crystal & symmetry & functional & formation enthalpy [eV per atom] \\
\hline
SrGe$_2$P$_2$ & No. 166 & rev-vdW-DF2 & -0.47 \\